Relaxed structures from a DFT study of the reaction O2* → 2 O* on Rh(211) precovered with 1.7 (EtCp) per nm²

They can include metastable forms and reference structures, such as a clean host or a free molecule. Learned potentials proposed many of the starting structures, and made any amorphous part.

A slab (C21H27Rh120), relaxed in rev-vdW-DF2 with the first 60 atoms held:
168
Lattice="13.4753 0 0 -2.6951 13.2031 0 0 0 27.5" pbc="T T F"
Rh 6.738 0 6
Rh -0.27 1.32 6
Rh 6.199 2.641 6
Rh -0.808 3.961 6
Rh 5.66 5.281 6
Rh -1.347 6.601 6
Rh 5.121 7.922 6
Rh -1.887 9.242 6
Rh 4.582 10.562 6
Rh -2.426 11.883 6
Rh 2.156 0.44 6.778
Rh 8.624 1.76 6.778
Rh 1.617 3.081 6.778
Rh 8.085 4.401 6.778
Rh 1.078 5.721 6.778
Rh 7.546 7.042 6.778
Rh 0.539 8.362 6.778
Rh 7.007 9.682 6.778
Rh 0 11.002 6.778
Rh 6.468 12.323 6.778
Rh 11.05 0.88 7.556
Rh 4.043 2.2 7.556
Rh 10.511 3.521 7.556
Rh 3.504 4.841 7.556
Rh 9.972 6.161 7.556
Rh 2.965 7.482 7.556
Rh 9.433 8.802 7.556
Rh 2.426 10.122 7.556
Rh 8.894 11.443 7.556
Rh 1.887 12.763 7.556
Rh 0 0 8.334
Rh 6.468 1.32 8.334
Rh -0.539 2.641 8.334
Rh 5.929 3.961 8.334
Rh -1.078 5.281 8.334
Rh 5.39 6.601 8.334
Rh -1.617 7.922 8.334
Rh 4.851 9.242 8.334
Rh -2.156 10.562 8.334
Rh 4.312 11.883 8.334
Rh 8.894 0.44 9.112
Rh 1.887 1.76 9.112
Rh 8.355 3.081 9.112
Rh 1.347 4.401 9.112
Rh 7.816 5.721 9.112
Rh 0.808 7.042 9.112
Rh 7.277 8.362 9.112
Rh 0.27 9.682 9.112
Rh 6.738 11.002 9.112
Rh -0.269 12.323 9.112
Rh 4.312 0.88 9.89
Rh 10.78 2.2 9.89
Rh 3.773 3.521 9.89
Rh 10.241 4.841 9.89
Rh 3.234 6.161 9.89
Rh 9.702 7.482 9.89
Rh 2.695 8.802 9.89
Rh 9.163 10.122 9.89
Rh 2.156 11.443 9.89
Rh 8.624 12.763 9.89
Rh 13.189 1.315 10.655
Rh 6.178 2.641 10.661
Rh 12.649 3.964 10.663
Rh 5.643 5.28 10.66
Rh 12.118 6.601 10.662
Rh 5.111 7.915 10.66
Rh 11.574 9.238 10.669
Rh 4.562 10.559 10.66
Rh 11.036 11.879 10.654
Rh 4.024 13.199 10.659
Rh 2.132 0.421 11.415
Rh 8.6 1.767 11.391
Rh 1.587 3.077 11.398
Rh 8.056 4.408 11.417
Rh 1.062 5.741 11.42
Rh 7.531 7.026 11.416
Rh 0.526 8.353 11.425
Rh 6.985 9.666 11.397
Rh -0.023 10.999 11.424
Rh 6.447 12.317 11.385
Rh 11.043 0.889 12.176
Rh 4.044 2.192 12.191
Rh 10.505 3.545 12.2
Rh 3.5 4.855 12.198
Rh 9.973 6.162 12.192
Rh 2.967 7.486 12.185
Rh 9.44 8.781 12.204
Rh 2.424 10.13 12.213
Rh 8.894 11.427 12.181
Rh 1.886 12.758 12.185
Rh 6.469 1.312 13.03
Rh 12.915 2.643 13.03
Rh 5.927 3.964 13.033
Rh 12.391 5.289 13.024
Rh 5.386 6.612 13.037
Rh 11.853 7.912 13.029
Rh 4.849 9.252 13.025
Rh 11.314 10.565 13.034
Rh 4.312 11.888 13.04
Rh 10.765 13.201 13.035
Rh 8.874 0.428 13.691
Rh 1.844 1.778 13.672
Rh 8.337 3.042 13.679
Rh 1.318 4.367 13.667
Rh 7.249 8.393 13.683
Rh 0.241 9.676 13.669
Rh 6.717 11.013 13.693
Rh 7.759 5.712 13.815
Rh -0.342 12.33 13.832
Rh 0.76 7.023 13.886
Rh 4.238 0.887 14.446
Rh 10.727 2.154 14.411
Rh 3.725 3.513 14.399
Rh 2.702 8.789 14.438
Rh 9.108 10.153 14.418
Rh 8.561 12.756 14.412
Rh 10.172 4.802 14.483
Rh 3.189 6.116 14.482
Rh 9.627 7.476 14.481
Rh 2.078 11.441 14.467
C 7.855 5.743 15.964
C 0.716 6.288 15.97
C 0.693 7.72 16.01
C -0.194 12.457 15.992
H -0.159 5.645 16.077
H 5.445 8.204 16.081
H -0.209 8.32 16.134
H 6.812 5.534 16.233
C 3.141 0.563 16.272
H 4.954 3.194 16.322
C 8.918 4.756 16.259
C 2.087 5.854 16.312
C 8.455 7.065 16.26
C 2.043 8.21 16.35
H 10.642 9.653 16.275
C 0.852 11.449 16.262
H -1.234 12.276 16.286
H 8.7 3.724 16.542
H 7.849 7.928 16.536
C 2.089 12.12 16.546
C 4.536 0.368 16.572
H 2.559 1.441 16.558
C 10.126 5.459 16.579
C 9.84 6.902 16.614
C 2.891 7.025 16.552
H 0.601 10.436 16.571
H 2.292 4.874 16.75
H 6.471 1.233 16.811
H 2.18 9.095 16.98
H 2.959 11.675 17.035
H 10.985 5.025 17.096
C 5.069 8.233 17.118
H 4.55 9.196 17.245
C 5.476 1.306 17.286
C 5.038 2.765 17.348
H 4.684 6.1 17.256
H 11.727 7.611 17.304
C 10.394 9.323 17.306
C 4.141 7.05 17.39
C 10.66 7.829 17.473
H 9.34 9.575 17.501
H 4.064 2.881 17.849
H 5.924 8.222 17.81
H 5.775 3.376 17.89
H 11.01 9.915 18.001
H 5.607 0.925 18.319
H 3.825 7.076 18.453
H 10.468 7.546 18.528
